Simulation summary

compound & space group & case & theory & remark & result \\
\hline
OOH on CH$_{2}$CHCH$_{2}$/Ru(0001) at a precoverage of 2.9 CH$_{2}$CHCH$_{2}$/nm² & - & simulation cell of 1.02 nm² in the surface plane & RPBE//rev-vdW-DF2 & the same calculation in rev-vdW-DF2 missed its lab check on clean surfaces; an adsorbed state may be short-lived; a bond is so stretched that an adsorbate may be little more than its pieces; includes a transfer of charge that depends on the cell, and is probably overstated & adsorption energy relative to that on the clean surface (positive = destabilized) 0.55 eV \\
amorphous SrTiO3 & - & reaction Ti-O + H2 → Ti-H + H-O of one molecule with one Ti-O bond, at one 1.84 Å bond picked for a low product, with the attacked Ti bonded to 5 O, and the leaving O to 1 Ti and 4 Sr at angles of 89°, 95°, 105° and 159° to the bond, before the molecule comes & r2SCAN+rVV10 & a learned potential made the glass & net atomic charge on the attacked Ti (Bader) 2.22 e; partial charge (Bader) on the leaving O -1.30 e \\
α-Al$_{2}$O$_{3}$(0001) bearing 15.3 bridging OH per nm² (hydroxylated) & - & reaction O-H* + (O)2SiH2* → (O)3SiH* + H2 (later ligand exchange; following O-H* + SiH2Cl2 → O-SiH2Cl* + HCl and then O-H* + O-SiH2Cl* → (O)2SiH2* + HCl; the grafted Si is bonded to two O of the surface), periodic cell with a 1.37 nm² cross section & r2SCAN+rVV10 & not checked against measurements & reaction energy ΔE with the products at infinite separation -0.22 eV; ΔE$_{r}$ to the adsorbed state, before desorption -0.29 eV; energy change on desorption of the product molecule (adsorbed → gas) 0.07 eV \\
gas-phase formation of YHCl$_{2}$ and Al(CH$_{3}$)$_{2}$Cl from YCl$_{3}$ and AlH(CH$_{3}$)$_{2}$ via ligand exchange & - & - & PW6B95-D3(BJ)//ωB97X-D3(BJ) & not checked against measurements & ΔH$_{rxn}$ at 298 K 60.8 kJ mol⁻¹ \\
O vacancy near the interface of monoclinic ZrO$_{2}$(001) on amorphous SiO$_{2}$ & - & depth 0.8 Å into m-ZrO$_{2}$ measured from interface 2, 2 Zr neighbours & r2SCAN & one site in one model; the same calculation in HSE06 missed its lab check & E(+2/+1) − E$_{v}$, m-ZrO$_{2}$ 2.98 eV; E(+1/0) − E$_{v}$, m-ZrO$_{2}$ 3.67 eV \\
Hf1 O2 & Pca2$_{1}$, orthorhombic & Ti–Zr defect pair (Ti$_{Hf}$–Zr$_{Hf}$), charge +1, spin 1/2, about C1 symmetry, nucleus: O with 3 Hf at 2.05 to 2.15 Å, 2.71 Å from the atom with the most spin & PBEsol on HSE06 geometries & a lower, rearranged state exists; the electron may be partly the host's own & isotropic hyperfine parameter a for ¹⁷O -4.27 MHz; axial component of the ¹⁷O hyperfine tensor, (A∥ − A$_{iso}$)/2 -10.1 MHz; ¹⁷O quadrupolar coupling constant C$_{Q}$ 0.80 MHz; net spin within the atom's Voronoi cell 0.064 electrons \\
potassium interstitial in amorphous Ta$_{2}$N & - & relaxed from the largest voids, site-averaged & PBEsol on r2SCAN geometries & the same calculation in r2SCAN missed its lab check; a learned potential made the glass; an estimate, as the glass settled further at some sites; single hops understate the barrier to diffusion & saddle-point solution energy of the lowest-barrier hop vs. bulk K 6.20 eV \\
Co substituting for Mo next to O substituting for S in free-standing single-layer 2H-MoS$_{2}$ & - & - & r2SCAN+rVV10 & not checked against measurements & formation energy when neutral (from hcp Co, O2 gas, bcc Mo and α-S) 2.61 eV \\
a-GaZnO (Ga:Zn = 2:1) & - & Zn atom (bonded to 3 O; to 4 O without the defect; 3.72 Å from the defect) at an O vacancy holding one H (charge -1; as H on metal; the missing O was bonded to 2 Ga and 2 Zn; nearest metals Ga at 1.8 Å, Zn at 2.1 Å, Zn at 2.1 Å, Ga at 2.4 Å and Ga at 3.3 Å) & r2SCAN & such values missed their lab check; a learned potential made the glass; metals trap two of the electrons; includes a lasting rearrangement of the glass & ⁶⁷Zn quadrupolar coupling constant C_Q 56.3 MHz; quadrupolar asymmetry parameter η$_{Q}$ 0.12 \\
a-GaZnO (Ga:Zn = 1:1) & - & O atom (bonded to 2 Ga and 1 Zn at 1.81 to 1.89 Å), defect-free, melt-quenched sample 3 & LAK on r2SCAN geometries & such values missed their lab check; a learned potential made the glass & ¹⁷O quadrupole coupling constant (C_Q) 4.80 MHz \\
Ag_i in a-SiCN:H ([H] = 21 at.%) & - & electron chemical potential at midgap & PBEsol on r2SCAN geometries & not checked against measurements; the glass is a bond-switching model; no lower charge was tried; the guest binds to a flaw of the glass in some cells & minimum-energy charge state q -1 e \\
AlFI* → AlF* + I* step on Al-terminated D0₂₃-ZrAl$_{3}$(110) & - & - & RPBE//rev-vdW-DF2 & - & activation barrier relative to the adsorbed reactant 0.14 eV \\
O interstitial in 5:1:3 (In:Ga:Zn) amorphous In-Ga-Zn oxide & - & mean of the values at the individual sites & HSE06 (relaxed in HSE06) + transition-state theory with r2SCAN prefactors & a learned potential made the glass; not checked against measurements; it may sooner change its charge at most sites; a lower hop is often missed & log10 Γ for the lowest-barrier hop of the extra oxide ion, Γ in s⁻¹, q = -2, 100 °C 0.6; log10 Γ for the lowest-barrier hop of the extra oxide ion, Γ in s⁻¹, q = -2, 250 °C 4.3; log10 Γ for the lowest-barrier hop of the extra oxide ion, Γ in s⁻¹, q = -2, 400 °C 6.4 \\
interstitial H near the interface of amorphous HfO2 on monolayer WS2 & - & 0.4 Å into the monolayer WS2 from interface 2, bonded to 1 O at charge +1, bonded to 1 Hf at charge -1 & TASK & one site in one model; the same calculation in HSE06 missed its lab check & U_eff = E(q+1) + E(q−1) − 2E(q) at q = 0 -3.21 eV \\
breaking of the Si-N bond by F⁻(aq) in silicon nitride modeled as the cluster Si(OH)$_{3}$-NH$_{2}$ & - & with 6 extra explicit water molecules and 1 M etchant, via an associative route & PBE0-D3(BJ)/SMD//B3LYP-D4 & this method missed its lab check; ωB97M-V's Si-N barriers are far below those from measured etch rates & effective activation Gibbs energy at 25 °C (maximum rise above the lowest preceding minimum, reactants included) 37.9 kJ mol⁻¹; log₁₀(k$_{TST}$/s⁻¹) per bond (25 °C, [etchant] = 1 M) 6.2 \\
gaseous SiCl3(NSi2H6) & - & name: trichloro(disilylamino)silane & binary-encounter-Bethe (BEB) theory on G0W0 levels//ωB97X-D3(BJ) & not checked against measurements & electron-impact ionization rate constant (Maxwellian EEDF, T$_{e}$ = 2 eV) 3.5e-16 m³/s; electron-impact ionization rate constant (Maxwellian EEDF, T$_{e}$ = 3 eV) 3.7e-15 m³/s; electron-impact ionization rate constant (Maxwellian EEDF, T$_{e}$ = 5 eV) 2.8e-14 m³/s; electron-impact ionization rate constant (Maxwellian EEDF, T$_{e}$ = 10 eV) 1.6e-13 m³/s \\
individual tungsten adatom on a two-monolayer pseudomorphic tantalum film on Mo(110) & - & - & r2SCAN+rVV10 & the added element's arrangement is assumed & nearest-neighbor Ta distance at the saddle point of the minimum-barrier hop 2.44 Å; adatom height at the transition state of the easiest hop, relative to the clean surface's outermost atom 1.85 Å; Bader charge in the transition state (TS) of the easiest hop -0.50 e; absolute Hirshfeld spin moment of the adatom at the saddle point of the easiest hop 0.00 μB \\
a-GaZnO (Ga:Zn = 5:1) & - & O atom (neighbours Ga at 1.90 Å (which has 4 O), Ga at 1.95 Å (5 O), Ga at 2.01 Å (5 O), Zn at 2.03 Å (5 O)), non-defective cell, melt-quench realization 1, spectrum broadened by 1 eV, photon energies calibrated using the experimental ZnO peak & LAK with a full core hole on r2SCAN geometries & not checked against measurements; a learned potential made the glass & O K-edge absorption cross section at the 1st of 3 peaks 1.44 Mb; oxygen K-edge photoabsorption cross section at peak 2 of 3 0.99 Mb; oxygen K-edge X-ray absorption cross section at peak 3 of 3 0.64 Mb \\
wurtzite BeO & - & Pb replacing Be & G0W0@r2SCAN + r2SCAN relaxation energies & spin-orbit coupling matters here, and is left out; the host's gap may be too narrow; not converged with the cell's size; not checked against measurements & (+/0) charge transition level above the VBM 4.42 eV; (0/-) charge transition level above the VBM 8.87 eV; (-/2-) charge transition level above the VBM 9.09 eV \\
single Br atom on free-standing single-layer 1H-MoS$_{2}$ with a monovacancy in the upper S plane & - & landing site on approach from below & RPBE-D3(0) on r2SCAN+rVV10 geometries & - & total magnetic moment 1 μB \\
a-InGaO (In:Ga = 1:5) & - & O atom (bonded to 2 In and 1 Ga; 2.88 Å from the defect) at an O vacancy holding one H (charge -1; as H on metal; the missing O was bonded to 3 Ga; nearest metals Ga at 1.8 Å, Ga at 1.8 Å, Ga at 2.0 Å, Ga at 3.3 Å and Ga at 3.6 Å) & r2SCAN & not checked against measurements; a learned potential made the glass; metals trap two of the electrons, and in HSE06 such forms are almost never as stable as charge +1; without the cell's charged background, about 0.2 eV higher per unit of positive charge; with the core hole its sign may differ & initial-state O 1s core-level binding energy shift relative to the O average in the defect-free film -0.74 eV; initial-state ΔBE(O 1s) vs. the same atom without the defect -0.39 eV \\
ruthenium substituting for copper at the coincidence interface between Al-terminated θ-CuAl$_{2}$(001) and Ta-terminated WC-type TaN(0001) & - & solute coverage 1 atom per 1.08 nm², 3:15 coincidence cell, 15° rotation, TaN strained 0.1% and -3.7% & r2SCAN & not checked against measurements; an idealized interface, with no sites tried inside the TaN; the host has moments that may be an artifact; the conductor would break within itself first; the fracture surfaces are metastable & E$_{seg}$^FS, substitutional solute from bulk CuAl$_{2}$ to the CuAl$_{2}$ fracture surface (negative = bound) -0.86 eV \\
C1 Nb1 & Fm-3m, cubic & vacancy-mediated migration of Y, substituting for Nb, as a complex with a vacant Nb site & r2SCAN & this method missed its lab check & diffusion activation energy at constant vacancy concentration 4.84 eV \\
α-cristobalite SiO$_{2}$(101) surface with 4.9 single silanol groups per nm² & - & O atom (in C5HCuF6O2; bonded to C and Cu; one of 2 alike) of the adsorbed product of the step O-H* + Cu(hfac)2 → O-Cu(hfac)* + Hhfac, adsorbate coverage of 0.61 per nm² & HSE06 ΔSCF on r2SCAN+rVV10 geometries & its lab check passed, but had no case like this; the product may have lower forms & binding energy E$_{b}$ of the oxygen 1s level with respect to the vacuum level of the surface without adsorbates (calibrated to one measured line) 538.82 eV; oxygen 1s core-electron binding energy shift (ΔCEBE) from the same level in the substrate 0.87 eV \\
polar orthorhombic (Pca21) Hf0.75Zr0.25O2 with Ge on 3.12% of the cation sites & - & stress-free, one quasi-random Hf23Zr8GeO64 cell, uniform polarization reversal with oxygen crossing the cation planes, through Pbcm & r2SCAN & not checked against measurements & barrier height for polarization switching 174.5 meV per formula unit; end-point energy difference of the switching path (final minus initial) at fixed dopant arrangement -0.5 meV per formula unit; ferroelectric polarization P$_{s}$ along c, half of the total reversal 2P_s 73.4 μC/cm² \\
Al1 N1 & - & Ge–Li defect pair (Ge$_{Al}$–Li$_{Al}$), charge +1, spin 1, about C1 symmetry, nucleus: Al with 4 N at 1.86 to 1.90 Å, 4.61 Å from the atom with the most spin & DD-PBE0 on HSE06 geometries & the ground state is unsure; the isotropic part lacks core polarization & ²⁷Al isotropic hyperfine coupling constant -13.9 MHz; axial part b of the aluminum-27 hyperfine interaction (A∥ = A$_{iso}$ + 2b) 0.61 MHz \\
the reaction RuF5* → RuF4* + F* on Ru/Si-terminated CsCl-type RuSi(110) precovered with 3.1 N(CH3)2 per nm² & - & 0.97 nm² cell & RPBE//rev-vdW-DF2 & the saddle has no imaginary mode on a rigid slab; the clean surface's value is doubtful & change in transition-state energy from the clean surface, with both energies relative to the gas -0.12 eV \\
Ga1 P1 & - & Pt in an interstitial position, chemical potentials referenced to the elemental phases & HSE06 & a lower state may be missing; a hybrid suits this metal reservoir poorly; not checked against measurements & defect formation energy at mid-gap 1.79 eV; favored charge state for the Fermi level at the gap center 0.00 e; formation energy at the VBM for charge state +2 1.38 eV; formation energy at the VBM for charge state +1 1.42 eV; formation energy at the VBM for charge state 0 1.79 eV \\
cubic Y2O3 & Ia-3 & Fe on Y's site, on the Y site with 6 O neighbours at a mean 2.28 Å, net spin 4 μB at charge +1 and 5 μB at charge 0 & HISS & this method missed its lab check & (+/0) charge transition level above the VBM 1.05 eV; (+/0) charge transition level below the CBM 5.37 eV \\
Cu & Fm-3m & randomly placed Ir atoms on Cu sites, 12.0 per 100 lattice sites & PBEsol & - & theoretical density 11.2 g/cm3; ΔV/V$_{0}$ vs. the defect-free crystal with equal site count (uncertainty ≥ 0.5 percentage points) 4.1 % \\
breaking of the silicon-silicon bond in Si(SiH$_{3}$)(OH)$_{2}$-SiH$_{3}$ (a molecular model of silicon) by the F⁻ ion in water & - & no additional explicit waters, 1 M etchant, associative pathway & ωB97M-V/C-PCM//B3LYP-D4 & this method missed its lab check; the change with temperature is unreliable; with so few waters the barrier may be far off & log₁₀(k$_{TST}$/s⁻¹) per bond (80 °C, [etchant] = 1 M) 10.6 \\
reaction RhF5* → RhF4* + F* on Si-terminated MnP-type RhSi(011) (axes b < a < c) precovered with 7.6 F per nm² & - & simulation cell of 1.58 nm² in the surface plane & harmonic transition-state theory on rev-vdW-DF2 & this method missed its lab check on clean surfaces' barriers; the surface itself rearranges; the layer rearranges into a higher form than its reference, and a lower one may exist; an adsorbed state may be short-lived; the search may have missed a lower arrangement of the layer & base-10 logarithm of the forward reaction rate constant in s⁻¹ at 200 °C 11.8; base-10 logarithm of the forward reaction rate constant in s⁻¹ at 300 °C 12.0; base-10 logarithm of the forward reaction rate constant in s⁻¹ at 400 °C 12.1 \\